{"compound": "TiBi4", "space_group": "C2/c", "system": "(001) surface, 4.5 Å film", "method": "HSE06 hybrid DFT", "calculated band gap E_g [eV]": 0.00}
{"compound": "BiPbFr", "space_group": "Imm2", "method": "HSE06 hybrid DFT", "calculated band gap E_g [eV]": 0.96}
{"compound": "CoZrHfAs", "system": "(100)-cut slab, ca. 10 Å thick, in the ordered crystal's own setting, outermost As sites occupied by P", "method": "HSEsol", "calculated band gap E_g [eV]": 0.00}
{"compound": "Al3Co2Ti", "space_group": "P4/mmm", "system": "(110) surface plane, 9.9 Å slab", "method": "HSE06 hybrid DFT", "calculated band gap E_g [eV]": 0.00}
{"compound": "Sn2CdPbSe3S", "space_group": "Cm", "method": "HSE06 hybrid DFT", "calculated band gap E_g [eV]": 0.62}
{"compound": "Ta4Rh", "space_group": "I4/m", "method": "HSE12+SOC", "calculated band gap E_g [eV]": 0.00}
{"compound": "diiron silicide (Fe2Si)", "space_group": "P-62m", "system": "(10-10) surface plane, 16.7 Å slab", "method": "HSE06 hybrid DFT", "calculated band gap E_g [eV]": 0.00}
{"compound": "CuNiZrSi2", "space_group": "I-4m2", "method": "DFT-LDA", "calculated band gap E_g [eV]": 0.00}
{"compound": "GaCoRuZr", "space_group": "F-43m", "system": "(110) surface plane, 6.5 Å slab", "method": "HSE06 hybrid DFT", "calculated band gap E_g [eV]": 0.00}
{"compound": "Zn5Cu4Ag", "space_group": "P4/mmm", "method": "HSE06 hybrid DFT", "calculated band gap E_g [eV]": 0.00}
{"compound": "HfCl2Br2", "space_group": "P2/c", "method": "RS-DDH", "calculated band gap E_g [eV]": 5.40}
{"compound": "Au3Pt", "space_group": "P-6m2", "system": "(11-20) surface plane, 4.2 Å slab", "method": "HSE06 hybrid DFT", "calculated band gap E_g [eV]": 0.00}
{"compound": "NbTa3S8", "space_group": "R-3m", "method": "r2SCAN+D3(BJ)", "calculated band gap E_g [eV]": 0.00}
{"compound": "Sn2CaBr6", "space_group": "C2/m", "system": "freestanding sheet, 3 monolayers", "method": "HSE06 hybrid DFT", "calculated band gap E_g [eV]": 3.22}
{"compound": "Ir2Ti3Ge3", "space_group": "P-62m", "system": "(10-10) surface plane, 12.2 Å slab", "method": "optB88-vdW", "calculated band gap E_g [eV]": 0.00}
{"compound": "MoKPO5Cl", "space_group": "P4/nmm", "system": "(100) surface plane, 6.4 Å slab", "method": "r2SCAN meta-GGA", "calculated band gap E_g [eV]": 1.70}